Simulation summary

DFT-HSE06 run on BaLaNiSbO6 (Cm), at 2 GPa finished: longest distance from Sb to its first shell of neighbours = 1.993 Å, change in volume = -1.315 %
DFT-r2SCAN run on AuSb₂Si₄ (C2/m), +1% biaxial strain in the (001) plane finished: longest distance from Sb to its first shell of neighbours = 3.053 Å, strain normal to the (001) plane = -0.546 %
DFT-r2SCAN run on AsO₁₆P₂SbSc₄ (Immm), -1.2% uniaxial strain along [010] finished: longest distance from Sb to its first shell of neighbours = 2.048 Å, mean transverse strain = 0.100 %
DFT-r2SCAN run on Al₆AsGa₂N₄Sb₃ (Cm), +4.5% uniaxial strain along [010] finished: longest distance from Sb to its first shell of neighbours = 2.975 Å, mean transverse strain = -0.862 %
DFT-r2SCAN run on In₆N₂P₃Sb (Pm), +0.5% biaxial strain in the (010) plane finished: longest distance from Sb to its first shell of neighbours = 2.781 Å, strain normal to the (010) plane = -0.459 %
DFT-r2SCAN run on MoPSb (Cmc2₁), -0.8% biaxial strain in the (100) plane finished: longest distance from Sb to its first shell of neighbours = 2.785 Å, strain normal to the (100) plane = 0.562 %
HSE06+D3 run on Cl₆NS₂Sb (Immm), at 6 GPa finished: longest distance from Sb to its first shell of neighbours = 2.358 Å, change in volume = -23.22 %
DFT-PBEsol run on CrSb₂Ti₆ (Amm2), +2% uniaxial strain along [001] finished: longest distance from Sb to its first shell of neighbours = 2.848 Å, mean transverse strain = -0.755 %
HSE06+D3 run on As₃SbSe₆ (P2₁/m), +1.6% uniaxial strain along [100] finished: longest distance from Sb to its first shell of neighbours = 2.654 Å, mean transverse strain = -0.554 %
DFT-r2SCAN run on ordered In₀.₅Ga₀.₂₅Al₀.₂₅Sb (Amm2) finished: longest distance from Sb to its first shell of neighbours = 2.817 Å
DFT-r2SCAN run on GaIn₅Sb₆ (C222) finished: longest distance from Sb to its first shell of neighbours = 2.845 Å
DFT-r2SCAN run on Ba₃Cu₄Sb₄ (C2/m), at 2 GPa finished: longest distance from Sb to its first shell of neighbours = 2.774 Å, change in volume = -3.594 %
DFT-r2SCAN run on CoNiPd₂Sb₈ (P1̄), -0.75% biaxial strain in the (001) plane finished: longest distance from Sb to its first shell of neighbours = 2.842 Å, strain normal to the (001) plane = 0.462 %
DFT-r2SCAN run on KNi2Sb2P2 (Immm) finished: longest distance from Sb to its first shell of neighbours = 2.598 Å
DFT-r2SCAN run on ordered In₀.₈Ga₀.₂Sb₀.₄As₀.₆ (Cm), -0.5% biaxial strain in the (100) plane finished: longest distance from Sb to its first shell of neighbours = 2.826 Å, strain normal to the (100) plane = 0.334 %
DFT-r2SCAN run on ordered InP₀.₂Sb₀.₈ (Cmmm), at 1 GPa finished: longest distance from Sb to its first shell of neighbours = 3.686 Å, change in volume = -2.515 %
DFT-r2SCAN run on AgSbTl₂ (Amm2), at 1 GPa finished: longest distance from Sb to its first shell of neighbours = 3.281 Å, change in volume = -3.123 %
DFT-r2SCAN run on Al5NAs2Sb2 (Cm), at 0.5 GPa finished: longest distance from Sb to its first shell of neighbours = 2.653 Å, change in volume = -0.853 %
DFT-r2SCAN run on As₂GaIn₅Sb₄ (Pm), +0.5% uniaxial strain along [010] finished: longest distance from Sb to its first shell of neighbours = 3.125 Å, mean transverse strain = -0.169 %
DFT-r2SCAN run on Ni₃Sb₄ (C2/m), at 5 GPa finished: longest distance from Sb to its first shell of neighbours = 2.854 Å, change in volume = -4.379 %